{"formula": "Zr4InSnC2", "sg": "No. 187", "xc": "DFT-r2SCAN", "resistivity at 300 K [μΩ cm]": 21.0}